At the DFT-HSE06 level, ScZn2Ge (P4/mmm) shows a DOS near E_F (about ±0.4 eV) of 0.253 states/eV per atom.

At the MVS level, C on the B site (3-fold site) in YNiB4 (I4/mmm) (substitution level 1/16) shows a DOS near E_F (about ±0.4 eV) of 0.267 states/eV per atom.

According to DFT-PBEsol, Mn substituting for Nb (6-fold site) in Nb2V2C3 (R3m) (1 in 8) has a DOS near E_F (about ±0.4 eV) of 0.563 states/eV per atom.

According to HSE12+SOC, Ru8PbB9 (R3m) (far pair) has a DOS near E_F (about ±0.4 eV) of 0.193 states/eV per atom.

According to TM, Co3Pt3Cu (R3m) has a DOS near E_F (about ±0.4 eV) of 0.992 states/eV per atom, a spin polarization near the Fermi level of -59.39 % and a max. atomic spin moment m_s of 1.978 Bohr magnetons.

According to DFT-PBEsol, In on the Al site in YZn2Al2 (I4/mmm) (doped with 25% indium) has a DOS near E_F (about ±0.4 eV) of 0.270 states/eV per atom.

At the DFT-HSE06 level, Pt2Pd4GeSi2 (P1) shows a DOS near E_F (about ±0.4 eV) of 0.163 states/eV per atom.

At the DFT-PBEsol level, the neutral Zr vacancy (site 2 of 4) in Hf4Zr4CN7 (Cm) (48-atom host supercell) shows a DOS near E_F (about ±0.4 eV) of 0.263 states/eV per atom.

At the DFT-PBEsol level, N substituting for C (next to 6 Nb) in TiNbCAs (P-3m1) (1 in 8) shows a DOS near E_F (about ±0.4 eV) of 0.294 states/eV per atom.

According to N12, Sr2Pd3GaGe4 (C222) has a DOS near E_F (about ±0.4 eV) of 0.427 states/eV per atom.

At the DFT (LDA) level, Zn substituting for Hg in HgInCl (I4/mmm) (10% Zn) (remark: doubtful: the k-mesh, or the interpolation on it, may be too coarse) shows a DOS near E_F (about ±0.4 eV) of 0.162 states/eV per atom.

According to r2SCAN+SOC, In on a lattice site in face-centered cubic gold (substitution level 1/27) (remark: doubtful) has a DOS near E_F (about ±0.4 eV) of 0.326 states/eV per atom.

According to r2SCAN+rVV10, a neutral Co vacancy (site 3 of 3) in TaMoCo5Al (Amm2) (32-atom cell) has a DOS near E_F (about ±0.4 eV) of 0.761 states/eV per atom.

According to DFT-HSE06, Ga on the Al site (4-fold site) in In4Al2N5As (Cm) (substitution level 1/6) has a DOS near E_F (about ±0.4 eV) of 0.050 states/eV per atom.

At the DFT-HSE06 level, La2RhIn8 (Cmmm) shows a DOS near E_F (about ±0.4 eV) of 0.336 states/eV per atom.

At the DFT (LDA) level, Co on the vanadium site (12-fold site) in V3B2 (P4/mbm) (substitution level 1/18) shows a DOS near E_F (about ±0.4 eV) of 0.472 states/eV per atom, a spin polarization near the Fermi level of -0.99 %, a total magnetic moment per cell of 1.091 Bohr magnetons and a max. atomic spin moment m_s of 0.666 Bohr magnetons.